compound, symmetry, system, theory, remark, result
rock salt Zn0.67Mg0.33O with uncompensated vacancies on 2.08% of the O sites, -, "cell and ions relaxed to zero stress, single Zn₃₂Mg₁₆O₄₇ SQS cell", DFT-PBEsol, the same calculation in r2SCAN+rVV10 missed its lab check, ΔE vs. wurtzite (B4) 81.4 meV per formula unit
wurtzite-phase ZnO in which sulfur occupies 4.17% of the anion positions, -, "Zn₄₈O₄₆S₂ supercell, cell shape and volume relaxed to zero stress", DFT-PBEsol, not checked against measurements, static dielectric constant perpendicular to c at fixed strain 10.09; ε_33^S (static) 11.03
isolated neutral Ca–Ta atom pair, -, "lowest-lying state found, rV(r)/(Z_1Z_2) in atomic units", scalar-relativistic r2SCAN, not checked against measurements, screening function at an interatomic distance of 0.7 Å 0.0204; screening function at an interatomic distance of 0.8 Å 0.0139; screening function at an interatomic distance of 0.9 Å 0.00954
Si-terminated (0001) surface of 4H-SiC with one hydrogen atom adsorbed on each terminal Si, -, "Mo atom (in ClMoO2; bonded to 2 O and Cl, and to Si of the surface) of the adsorbed product of the step Si-H* + MoO2Cl2 → Si-MoO2Cl* + HCl, coverage 1.02 × 10¹⁴ cm⁻²", r2SCAN ΔSCF on r2SCAN+rVV10 geometries, "its lab check passed, but had no case like this; its calibration, in a metal, may not carry over; the product may have lower forms; less sure, as electrons probably drifted into a level that the hole pulls down; less sure for a transition metal in a compound", "Mo 3d5/2 core ionization energy (relative to the vacuum level of the surface with no adsorbate, calibrated using one experimental peak) 236.60 eV"
Rh single atom on a free-standing 1H-MoSe₂ monolayer with a single O-for-Se substitution in the top Se layer, -, "as adsorbed, incident from above", r2SCAN+rVV10, -, "Q_B(Rh) 0.25 e; Hirshfeld spin population of Rh, N↑ − N↓ 0.89 Bohr magnetons; N↑ − N↓ 1 Bohr magnetons; r_min(Rh–O) 2.19 angstrom; r_min(Rh–Se) 2.39 angstrom; r_min(Rh–Mo) 2.66 angstrom"
"freestanding (100)-oriented Hf₀.₅Zr₀.₅O₂ thin film 6 cation layers thick, cut from the ferroelectric orthorhombic Pca2_1 phase", -, "polar axis c, Hf and Zr in alternate planes, 1×2 cell, bare, doped with 2 N for O and 1 O vacancy per 51 Å² cell, dopants in the outermost cation layer at the face with the lower vacuum level before doping", PBEsol on r2SCAN+rVV10 geometries, not checked against measurements; the doped film is only metastable, "solution energy with NH₃ consumed and H₂O released 2.565 eV per N; vacuum-level offset relative to its undoped value (high-E_vac face minus low-E_vac face, labelled prior to doping) -0.10 eV"
NaCl-type Al₀.₇₅Sc₀.₂₅N with B substituting 8.33% of the cations, -, "cell and ions relaxed to zero stress, single Al₃₂Sc₁₂B₄N₄₈ SQS cell", DFT (LDA), the same calculation in r2SCAN+rVV10 missed its lab check, ΔE vs. wurtzite (B4) 86.7 meV per formula unit
amorphous-phase InGaZnO₄, -, "Zn atom (bonded to 4 O; 3.37 Å from the defect) at an O vacancy (charge 0; the missing O was bonded to 1 In and 2 Ga; nearest metals Ga at 1.6 Å, Ga at 1.8 Å, In at 2.3 Å, Zn at 2.9 Å and Zn at 3.0 Å)", DFT-r2SCAN, not checked against measurements; a learned potential made the glass; with the core hole its sign may differ, "initial-state contribution to the Zn 1s binding energy shift from the average over Zn atoms in the defect-free film 0.48 eV; Zn 1s BE shift (initial state only, same atom, defective minus pristine) 0.11 eV"
Ni_Al at the Σ5(210)[001] STGB in NiAl (CsCl structure), -, 1.36 solutes per nm² of boundary, DFT-r2SCAN, -, smallest distance between two Ni atoms 2.53 angstrom; minimum Ni-Al internuclear distance 2.60 angstrom; Bader charge of the Ni solute -0.63 e; extra boundary-normal displacement of the grains compared with the clean boundary (positive = expansion) -0.04 angstrom
an N vacancy near the interface of Si3N4 on Si(111), -, "2.9 Å into the amorphous Si3N4 from interface 2, at a site bonded to 3 Si", HISS, one site in one model; includes a wider rearrangement of the stack; the same calculation in HSE06 missed its lab check, (+1/-1) charge transition level above the Si VBM 0.31 eV
a-Al₂O₃ (7.2 OH/nm²), -, "reaction O-[C4H12NSi]* + Mo(NtBu)2(NMe2)2 → O-Mo(NtBu)2(NMe2)* + [C4H12NSi]NMe2 (Mo(NtBu)2(NMe2)2 = bis(tert-butylimido)bis(dimethylamido)molybdenum) at a full inhibitor layer of bis(dimethylamino)dimethylsilane (bound by SiMe2(NMe2)2 + H* → SiC4H12N* + C2H7N; 1.8 per nm²), simulation cell cross-section 1.11 nm²", HSE06-D3(BJ)//r2SCAN+rVV10, not checked against measurements; one patch of a glass that a learned potential made; the separated products may be too high; the slab has a lower form, reaction energy between isolated reactants and isolated products 0.21 eV
gas-phase dissociation WO2Et2 → W(O)Et2 + O, -, -, B2GP-PLYP-D3(BJ)//ωB97X-D3(BJ), not checked against measurements; a ground state's spin is unsure, "bond strength (BDE, 0 K) 7.82 eV"
*SiBrI₃ → *SiBrI₂ + *I on C54-TiSi₂(111) (Si-terminated), -, -, RPBE//rev-vdW-DF2, -, transition-state energy relative to the gas-phase reactant 0.65 eV
clean Al(100) slab, -, 1.27 nm^2 surface supercell, r2SCAN+rVV10, -, electronic work function 4.42 eV
gaseous Ir(SiH3), -, name: (silyl)iridium, ωB97M-V//ωB97X-D3(BJ), "the singlet is spin-contaminated, so the true gap is probably about twice this", E_el(S = 0) − E_el(S = 1) 0.23 eV
the gas-phase reaction CH3C(CH3)C(CH3)CH3 → dmbd + H2, -, "dmbd: 2,3-dimethylbutadiene", r2SCAN+rVV10//PBE0-D3(BJ), not checked against measurements, molar enthalpy of reaction at 298 K 115.3 kJ/mol
amorphous SiO₂ with 4.1 × 10¹⁴ Si-CH₃ groups/cm², -, "etch step (*O)2Si(CH3)2 + H2O(g) → (*O)2Si(CH3)(OH) + CH4(g) (H2O replacing CH3), Si site with initial bond lengths Si-O 1.64, 1.65 Å and Si-C 1.84, 1.85 Å, breaking the 1.85 Å bond, 1.45 nm² cell", r2SCAN+rVV10, one patch of a glass that a learned potential made; one site of one small amorphous model, Si-O distance at the transition state (a bond that the reaction forms) 1.90 Å; C-H distance at the transition state (a bond that the reaction forms) 1.35 Å; oxygen–hydrogen separation in the transition state for the bond that breaks 1.23 angstrom; silicon–carbon separation in the transition state for the bond that breaks 2.19 angstrom; transition-state imaginary frequency ν‡ (lower limit) 1171 1/cm
YIr3, R-3m, r2SCAN structure, PBEsol + Boltzmann transport with a constant mean free path, not checked against measurements, "orbital magnetoresistance with the field perpendicular to the current (three-axis average, field × mean free path = 100 T nm) 3.4 %; orbital magnetoresistance with the field perpendicular to the current (three-axis average, field × mean free path = 1000 T nm) 70 %; orbital LMR at B × MFP = 100 T nm (mean of three axes) 1.7 %; orbital LMR at B × MFP = 1000 T nm (mean of three axes) 26 %"
W substituting for Al at the Σ5 (310)[001] symmetric tilt grain boundary in CsCl-type RuAl, -, 1.18 solute atoms per nm², DFT-r2SCAN, the solute's site lies off the boundary plane, minimum W-Ru internuclear distance 2.54 angstrom; minimum W-Al internuclear distance 2.86 angstrom; Bader charge of the W solute 0.88 e; extra boundary-normal displacement of the grains compared with the clean boundary (positive = expansion) 0.04 angstrom
SiFN(CH₃)₂* → N(CH₃)₂* + SiF* on Ni/Si-terminated NiSi(111), -, -, RPBE//rev-vdW-DF2, not checked against measurements; the surface itself rearranges, "surface reaction energy ΔE, each adsorbate in its own cell -0.49 eV"
bcc Mo(110) / L12 Zr3Al(111) junction, -, "layers bottom-up, 18:4 surface cells, max. strain 2.3%, close-packed directions parallel", r2SCAN + Landauer transport, this method missed its lab check on sharp joins of pure metals; an idealized interface, RA 1.79 fΩ m²; average reflection probability R for electrons incident from the lower Mo side 72.4 %; average reflection probability of electrons arriving from the overlying Zr₃Al 39.5 %; Landauer conductance divided by cross-sectional area 0.3135 ×10¹⁵ S/m²
reaction Cu(acac)2* → Cu(acac)* + acac* on Al-terminated θ-CuAl2(001) precovered with 3.8 CH3 per nm², -, "1.83 nm² cell, acac: acetylacetonate", RPBE//rev-vdW-DF2, "the surface itself rearranges; it may split as it lands; the barrier may be far too high, as the path may not begin at the reactant's lowest pose; the layer rearranges into a higher form than its reference, and a lower one may exist; the search may have missed a lower arrangement of the layer; an earlier saddle may be higher", activation barrier relative to the adsorbed reactant 0.49 eV
amorphous In-Ga-Zn-O (In:Ga:Zn = 2:3:1), -, "Ga atom (bonded to 4 O; 3.88 Å from the defect) at an O vacancy (charge 0; the missing O was bonded to 2 In and 1 Ga; nearest metals In at 2.2 Å, In at 2.3 Å, Ga at 2.9 Å, In at 3.0 Å and Zn at 3.4 Å)", DFT-r2SCAN, such values missed their lab check; a learned potential made the glass; it may ionize in a larger cell, C_Q(⁷¹Ga) -7.4 MHz; electric-field-gradient (EFG) asymmetry η 0.89
Ti interstitial inside the layer of free-standing monolayer 1T-HfS₂, -, -, dielectric-dependent range-separated hybrid r2SCAN, the same atoms are lower as another defect; such values missed their lab check, E(+2/+1) - E_VBM 1.64 eV; E_CBM - E(+2/+1) 1.41 eV; (+2/+1) charge transition level relative to the vacuum level -5.85 eV; E(+1/0) - E_VBM 2.28 eV; E_CBM - E(+1/0) 0.77 eV; (+1/0) charge transition level relative to the vacuum level -5.21 eV
periodically repeated stack of (001)-oriented TiO₂ and SnO₂ layers on a common anatase lattice, -, "2 and 2 cation planes in turn, stress-free, space group Pmma", r2SCAN+rVV10, not checked against measurements, average bond length at the Sn sites 2.036 angstrom; shortest bond distance involving tin 1.995 angstrom; Sn effective coordination number 5.9; largest deviation of Sn from its ideal lattice site 0.06 angstrom; average bond length at the Ti sites 1.968 angstrom; shortest bond distance involving titanium 1.922 angstrom
amorphous-phase In₂O₃, -, "In atom (bonded to 4 O; 3.92 Å from the defect) at interstitial H (charge +1; as a hydroxyl; nearest metals In at 2.7 Å, In at 2.7 Å, In at 2.7 Å, In at 2.8 Å and In at 2.9 Å)", HSE06 on r2SCAN geometries, "such values missed their lab check, which had only other elements; a learned potential made the glass", C_Q (e²qQ/h) of ¹¹⁵In 102 MHz
amorphous In-Ga-Zn-O (In:Ga:Zn = 1:3:6), -, "O atom (bonded to 1 In, 1 Ga and 2 Zn; 3.04 Å from the defect) at interstitial H (charge -1; as H on metal; nearest metals Zn at 1.7 Å, Zn at 1.7 Å, Ga at 2.6 Å, Zn at 2.7 Å and Ga at 3.0 Å)", DFT-r2SCAN, such values missed their lab check; a learned potential made the glass; usually not the lowest form at this charge, nuclear quadrupole coupling constant C_Q of ¹⁷O -1.31 MHz; electric-field-gradient (EFG) asymmetry η 0.84
"hydroxylated ZrO₂(1̄11) in the monoclinic phase, with 4.5 bridging OH/nm²", -, "reaction C5H7O2* + H2O → Hacac + OH* at a full inhibitor layer of acetylacetone (enol) (bound by Hacac + OH* → C5H7O2* + H2O; 3.0 per nm²), supercell area 1.33 nm², p_gas = 10 Pa", transition-state theory on rev-vdW-DF2//r2SCAN+rVV10, r2SCAN+rVV10 missed its lab check on layers' densities and losses; an upper limit; the loss may only thin the layer, "lg(r_net / s⁻¹) per site, competing pathways excluded, T = 150 °C -9.0; lg(r_net / s⁻¹) per site, competing pathways excluded, T = 250 °C -7.3; lg(r_net / s⁻¹) per site, competing pathways excluded, T = 350 °C -6.1; lg(r_net / s⁻¹) per site, competing pathways excluded, T = 450 °C -5.2"
gaseous HfCl2Br, -, name: bromodichlorohafnium, binary-encounter-Bethe (BEB) theory on Hartree-Fock orbitals with an ωB97M-V threshold, not checked against measurements; Hartree-Fock's electronic state may differ from DFT's, maximum of the total ionization cross section σ_ion(E) for electron collisions 13.8 Å²; electron energy at the peak of the ionisation cross section 67 eV
"titanium-doped HfO₂ in the polar Pca2_1 phase, Ti on 12.5% of cation sites", -, "no applied stress, one quasirandom Hf₂₈Ti₄O₆₄ supercell, lowest-energy route found for polarity inversion of 32 f.u., path unconstrained", DFT-PBEsol, not checked against measurements; the saddle is unconfirmed, energy barrier for polarization reversal 44.5 meV per formula unit
beta-Si₃N₄, -, "Ge-on-N substitution, 3-fold Si-coordinated N site, mean distance 1.73 Å, total magnetic moment 0 μB for q = +3 and 1 μB for q = +2, metastable configuration for q = +3", DD-r2SCAN, one charge is never the lowest (negative U), E(+3/+2) - E_VBM 0.57 eV; E_CBM - E(+3/+2) 6.38 eV
a-HfO₂ (6.7 OH/nm²), -, "reaction [C4H9O3P]H* + MoCl5 → [C4H9O3P]MoCl4* + HCl at a full inhibitor layer of butylphosphonic acid (bound by BuPO3H2 + OH* → PC4H10O3* + H2O; 3.3 per nm²), less one molecule per cell,, simulation cell cross-section 1.19 nm²", r2SCAN+rVV10, "not checked against measurements; from a constrained structure, not a true saddle; one patch of a glass that a learned potential made; the true top may be higher", E_TS relative to the separated reactants 0.38 eV; surface reaction barrier starting from the adsorbed state 1.81 eV